Formula, Case, Method, Remark, Result
Cu self-diffusion along the Σ27 (115)[1-10] symmetric tilt grain boundary in fcc Cu, -, RPBE, the same calculation in r2SCAN missed its lab check; may depend on the cell's width, Cu SIA migration energy along [552̄] 0.58 eV
Cu self-diffusion along the coincidence interface of Cu(111) with C-terminated 3C-SiC(-1-1-1), "matched at 13:9 surface cells, rotated by 13.9°, SiC strained by -1.4% and -1.4%", DFT (PBEsol), the same calculation in r2SCAN missed its lab check; an idealized interface; may depend on the cell's width, Cu SIA migration energy along [1̄01] 0.52 eV; Cu SIA migration energy along [12̄1] 0.52 eV